a-InZnO (In:Zn = 1:5), O atom (bonded to 1 In and 4 Zn; 2.71 Å from the defect) at an O vacancy holding two H (charge 0; as two H on metals; the missing O was bonded to 3 In; nearest metals In at 2.0 Å, In at 2.3 Å, In at 2.8 Å, Zn at 3.5 Å and Zn at 3.6 Å) | LAK on r2SCAN geometries (remark: such values missed their lab check; a learned potential made the glass) | oxygen-17 quadrupolar coupling C_Q 1.48 MHz
(Al, P) co-doped TiO₂ in the α-PbO₂ structure (1 Al and 1 P on Ti sites per 8 f.u.), fully optimized lattice, most stable atomic arrangement found | r2SCAN+rVV10 (remark: this method missed its lab check; these methods wrongly put other TiO2 phases below rutile; the α-PbO2-type cell's phonons weren't tested) | relative energy (rutile = 0) -16.5 meV per formula unit
fluorinated monoclinic HfO2(001), with 7.6 bridging F per nm², recoil ejection of HfF from the surface, kick along the outward normal to the group HfF as a whole with ligands that it shared with its neighbours, which has 4 Hf-O, 1 Hf-F and 1 F-Hf bonds to the surface and whose Hf lies 1.13 Å below the highest atom, 1.06 nm² cell at 0 K | DFT (r2SCAN) | mean length of its Hf-O bonds to the surface (before the kick) 2.05 Å | pre-recoil Hf–F bond distance between the kicked species and the surface 2.12 Å | pre-recoil F–Hf bond distance between the kicked species and the surface 2.12 Å | Hf-F bond length within the group (before the kick) 2.08 Å | Σq_Bader of the group before the kick 1.90 e | pre-kick Bader charge of the kicked Hf 2.63 e
reaction Ir(acac)2* + H* → Ir(acac)* + Hacac* on Al/Ir-terminated IrAl(110), Hacac: acetylacetone (enol), acac: acetylacetonate | harmonic transition-state theory on r2SCAN+rVV10//rev-vdW-DF2 (remark: the same calculation in rev-vdW-DF2 missed its lab check on barriers; the barrier may be far too high, as the path may not begin at the reactant's lowest pose; DFT didn't follow the whole path) | log10 of the forward rate constant in s⁻¹ at 200 °C, per site at unit coverages -12.9 | log10 of the forward rate constant in s⁻¹ at 300 °C, per site at unit coverages -8.2 | log10 of the forward rate constant in s⁻¹ at 400 °C, per site at unit coverages -5.0 | log10 of the reverse rate constant in s⁻¹ at 300 °C, per site at unit coverages -5.7